First-principles data

With r²SCAN with HSE06 band edges, we obtain for N on O's site in Bi2W2O9 in Pbcn (site 8d at 0.09 0.47 0.99, in the growth that favours it most) an E_form at the VBM (q = +3) of -0.37 eV, an E_form at the VBM (q = +2) of 0.46 eV, an E_form at the VBM (q = 0) of 3.29 eV and an E_form at the VBM (q = -1) of 4.48 eV.